Calculated properties

At the harmonic transition-state theory on r2SCAN+rVV10//rev-vdW-DF2 level, the elementary step CH3C(CH2)CHC(CH2)CH2* + O* → CH3C(CH)CHC(CH2)CH2* + OH* on Ru(10-15) (remark: the same calculation in rev-vdW-DF2 missed its lab check on barriers) shows a 200 °C forward rate constant per site at unit coverages, log10(k/s⁻¹) of -9.5, a 300 °C forward rate constant per site at unit coverages, log10(k/s⁻¹) of -5.6, a 400 °C forward rate constant per site at unit coverages, log10(k/s⁻¹) of -2.9 and a base-10 logarithm of the per-site reverse rate constant in s⁻¹ at 300 °C and unit coverages of -0.2.

According to harmonic transition-state theory on optB88-vdW//rev-vdW-DF2, the dissociation of adsorbed CH3 into adsorbed CH2 and H on Ir(111) (remark: the same calculation in rev-vdW-DF2 missed its lab check on barriers) has a decadic logarithm of the forward rate coefficient in s⁻¹ at 200 °C of 8.5, a decadic logarithm of the forward rate coefficient in s⁻¹ at 300 °C of 9.1, a decadic logarithm of the forward rate coefficient in s⁻¹ at 400 °C of 9.5 and a base-10 logarithm of the per-site reverse rate constant in s⁻¹ at 300 °C and unit coverages of 8.9.

At the harmonic transition-state theory on r2SCAN+rVV10//rev-vdW-DF2 level, the dissociation of adsorbed cyclo[CH2CHCHCHCHCH] into adsorbed C6H6 and H on the Mo(110) surface (remark: the same calculation in rev-vdW-DF2 missed its lab check on barriers) shows a decadic logarithm of the forward rate coefficient in s⁻¹ at 200 °C of 12.7, a decadic logarithm of the forward rate coefficient in s⁻¹ at 300 °C of 12.8, a decadic logarithm of the forward rate coefficient in s⁻¹ at 400 °C of 12.9 and a base-10 logarithm of the per-site reverse rate constant in s⁻¹ at 300 °C and unit coverages of 4.1.

According to harmonic transition-state theory on r2SCAN+rVV10//rev-vdW-DF2, SiH2OC(CH3)(CHC(CH3)(O))* → SiH2* + acac* on Rh(211) (acac: acetylacetonate) (remark: the same calculation in rev-vdW-DF2 missed its lab check on barriers; the barrier may be too low, as DFT didn't follow the whole path; the slab's lower magnetic state isn't used) has a decadic logarithm of the forward rate coefficient in s⁻¹ at 200 °C of 3.6, a decadic logarithm of the forward rate coefficient in s⁻¹ at 300 °C of 5.5, a decadic logarithm of the forward rate coefficient in s⁻¹ at 400 °C of 6.8 and a base-10 logarithm of the per-site reverse rate constant in s⁻¹ at 300 °C and unit coverages of 5.3.